Crystal, Symmetry, Case, Functional, Work function [eV]
Cu5Al(10-10) slab, #189, slab thickness = 15.3 Å, DFT-r2SCAN, 4.38